DFT results

Crystal; Symmetry; Theory; Elastic stiffness coefficient c33 [GPa]; Elastic stiffness coefficient c44 [GPa]; Poisson's ratio (Hill)
rhombohedral HfTi2Se6; #148; rVV10; 42.18; 12.17; 0.246